r2SCAN with a full core hole gives the O atom (of those within 4 Å) whose 1s level changes most at an O vacancy (charge 0) in amorphous In-Ga-Zn oxide (In:Ga:Zn = 2:1:1) (remark: such values missed their lab check; a learned potential made the glass; some sites may ionize in a larger cell; some sites include a lasting rearrangement of the glass) a 1σ width of the distribution of O K-edge absorption centroid shifts over 33 sites of 0.20 eV, a shift in the centre of gravity of the O K-edge absorption with respect to the same atom in the absence of the defect, mean across the 4 sites with 2 In and 1 Ga bonded neighbours of 0.11 eV, a centroid shift of the O K-edge X-ray absorption, same atom with versus without the defect, mean over 6 sites bonded to 2 In, 1 Ga and 1 Zn of -0.10 eV, a centroid shift of the O K-edge X-ray absorption, same atom with versus without the defect, mean over 3 sites bonded to 3 In of 0.01 eV and a shift in the centre of gravity of the O K-edge absorption with respect to the same atom in the absence of the defect, mean across the 3 sites with 3 In and 1 Zn bonded neighbours of -0.22 eV. r2SCAN with a full core hole gives the O atom (of those within 4 Å) whose 1s level changes most at an O vacancy (charge 0) in amorphous In-Ga-Zn oxide (In:Ga:Zn = 10:1:1) (remark: such values missed their lab check; a learned potential made the glass; some sites may ionize in a larger cell; some sites aren't minima in HSE06; some sites include a lasting rearrangement of the glass) a 1σ width of the distribution of O K-edge absorption centroid shifts over 26 sites of 0.24 eV, a shift in the centre of gravity of the O K-edge absorption with respect to the same atom in the absence of the defect, mean across the 4 sites with 2 In and 1 Ga bonded neighbours of 0.04 eV, a centroid shift of the O K-edge X-ray absorption, same atom with versus without the defect, mean over 6 sites bonded to 3 In of -0.09 eV and a centroid shift of the O K-edge X-ray absorption, same atom with versus without the defect, mean over 8 sites bonded to 4 In of -0.17 eV. LAK with a full core hole on r2SCAN geometries predicts that the O atom (of those within 4 Å) whose 1s level changes most at an O vacancy (charge +2) in a-In–Ga–Zn–O with cation ratio In:Ga:Zn = 1:1:2 (remark: such values missed their lab check; a learned potential made the glass; some sites aren't minima in HSE06; most sites include a lasting rearrangement of the glass) has a 1σ width of the distribution of O K-edge absorption centroid shifts over 35 sites of 0.24 eV, a shift in the centre of gravity of the O K-edge absorption with respect to the same atom in the absence of the defect, mean across the 3 sites with 1 Ga and 2 Zn bonded neighbours of 0.08 eV, a shift in the centre of gravity of the O K-edge absorption with respect to the same atom in the absence of the defect, mean across the 5 sites with 1 Ga and 3 Zn bonded neighbours of -0.17 eV, a shift in the centre of gravity of the O K-edge absorption with respect to the same atom in the absence of the defect, mean across the 3 sites with 2 In and 2 Zn bonded neighbours of -0.16 eV, a centroid shift of the O K-edge X-ray absorption, same atom with versus without the defect, mean over 3 sites bonded to 1 In, 1 Ga and 1 Zn of 0.04 eV and a centroid shift of the O K-edge X-ray absorption, same atom with versus without the defect, mean over 5 sites bonded to 1 In, 1 Ga and 2 Zn of 0.10 eV.